DFT results

We ran r2SCAN on an In atom (bonded to 5 O; to 6 O without the defect; 3.39 Å from the defect) at interstitial H (charge -1; as a hydroxyl; nearest metals Ga at 2.3 Å, Ga at 2.4 Å, Ga at 3.0 Å, Ga at 3.0 Å and Ga at 3.1 Å) in low-density amorphous InGaZnO4 (5.53 g/cm³) (remark: not checked against measurements; a learned potential made the glass; metals trap two of the electrons, and in HSE06 such forms are almost never as stable as charge +1; includes a lasting rearrangement of the glass; without the cell's charged background, about 0.2 eV higher per unit of positive charge; with the core hole its sign may differ) and found that its initial-state In 1s core-level shift (CLS) from the mean In binding energy in the defect-free film is 0.10 eV and its defect-induced initial-state shift in the In 1s binding energy of the same atom is 0.15 eV.

We ran HSE06 on polar orthorhombic (Pca21) ZrO2 with Se on 6.25% of the anion sites (stress-free, Zr32O60Se4 cell, single domain, axis 1 the long one and 3 along the polarization as counted from fluorite) (remark: not checked against measurements) and found that its elastic constant C44 is 49 GPa, its elastic constant C55 is 68 GPa and its elastic constant C66 is 95 GPa.

We ran ωB97M-V//ωB97X-D3(BJ) on gas-phase negative ion formation via e⁻ + TiF3 → TiF2 + F⁻ (remark: not checked against measurements) and found that its thermochemical threshold at 0 K is 2.95 eV.

When the band of the N-H stretch of hydrogen-bonded NH bonded to two Si (the lower in wavenumber of 2 such; one mode per cell) at the reacting site after the step N-H* + SiMe3Cl → N-SiMe2Cl* + CH4 on β-Si3N4(0001) (NH2: 6.0 nm⁻², NH: 6.0 nm⁻²) (simulation cell of 1.5 nm²) is calculated with HSE06-D3(BJ) (remark: such values missed their lab check in r2SCAN+rVV10; the product may have lower forms), the harmonic wavenumber is 3215 cm⁻¹.